Calculated properties

TlHgF3 (Pnma) was studied in HSE06, where its calculated minimum direct band gap equals 2.66 eV. NiPd6Tl (P4/mmm) was studied in r²SCAN, where its maximum local magnetic moment equals 1.10 Bohr magnetons, its spontaneous magnetization equals 0.00 T, its magnitude of the spin polarisation P at the Fermi energy equals 0.0 % and its energy by which FM order is favored over the best competing order equals 0.0 meV per magnetic atom.